Simulation summary

crystal; symmetry; system; theory; mean U_LR [eV]; metal–ligand Hubbard ⟨V⟩ (LR) [eV]; d-projected weight at the valence-band maximum (VBM) within PBEsol+U+V [%]
cesium manganese chloride Cs2MnCl5; #123; element: Mn; PBEsol+U+V; 5.82; 0.24; 3